| Crystal | Space group | System | Functional | Remark | Energy gap E<sub>g</sub> of the r²SCAN calculation used as input to G₀W₀ [eV] |
|---|---|---|---|---|---|
| HoAlO3 | Pnma | - | derived from DFT (r²SCAN) | 4f levels left out | 6.55 |
| monoclinic Cd<sub>2</sub>Hg<sub>2</sub>Te<sub>5</sub>Zn | C2, no. 5 | start: r²SCAN | derived from DFT (r²SCAN) | - | 0.61 |
| calcium ferrite-type strontium indium oxide | - | - | derived from DFT (r²SCAN) | - | 2.59 |
| tetragonal Ag<sub>2</sub>CdGeTe<sub>4</sub> | I-4, no. 82 | - | derived from DFT (r²SCAN) | - | 0.35 |
| marcasite-type ruthenium diphosphide | Pnnm, no. 58 | - | derived from DFT (r²SCAN) | - | 0.63 |
| orthorhombic InN<sub>4</sub>PZn<sub>2</sub> | Pmn2<sub>1</sub>, no. 31 | - | derived from DFT (r²SCAN) | - | 1.89 |
| LiSr2Nb3O10 | I-4m2 | - | derived from DFT (r²SCAN) | - | 2.09 |
| cubic Ga<sub>5</sub>O<sub>12</sub>Sc<sub>3</sub> | Ia-3d, no. 230 | - | derived from DFT (r²SCAN) | - | 4.23 |
| monoclinic Ag<sub>2</sub>CdSeSiTe<sub>3</sub> | Cm, no. 8 | - | derived from DFT (r²SCAN) | - | 0.71 |
| FeZrSbO6 | P42nm | - | DFT (r²SCAN) | - | 1.79 |
| rhombohedral InS<sub>3</sub>Si | R-3, no. 148 | - | derived from DFT (r²SCAN) | - | 2.02 |
| monoclinic AlPS<sub>2</sub>Se<sub>2</sub> | C2, no. 5 | - | derived from DFT (r²SCAN) | - | 2.63 |
| monoclinic Ba<sub>8</sub>O<sub>17</sub>Sb<sub>4</sub> | Cm, no. 8 | - | derived from DFT (r²SCAN) | - | 2.43 |
| orthorhombic BiHf<sub>2</sub>NaO<sub>6</sub> | Pmn2<sub>1</sub>, no. 31 | - | derived from DFT (r²SCAN) | - | 3.78 |
| orthorhombic AgF<sub>5</sub>Mg<sub>2</sub> | Cmmm, no. 65 | - | derived from DFT (r²SCAN) | - | 3.28 |
| monoclinic Ca<sub>9</sub>Cu<sub>2</sub>O<sub>14</sub>Zn<sub>4</sub> | C2/m, no. 12 | - | derived from DFT (r²SCAN) | - | 2.53 |